Computed values

ωB97M-V//ωB97X-D3(BJ) predicts that the gas-phase bond fission of SiH3I yielding SiH3 + I (remark: not checked against measurements) has a BDE at 0 K of 3.11 eV.
HSE06 hybrid DFT predicts that a vacancy of Ga next to a vacancy of P in zinc-blende GaP in F-43m (charge +1, spin 1/2, about Cs symmetry, nucleus: P with 3 Ga at 2.35 Å, with the most spin) (remark: the isotropic part lacks core polarization) has an A_iso(³¹P) of 462 MHz and a ³¹P anisotropic hyperfine coupling constant b (A∥ = a + 2b) of 202 MHz.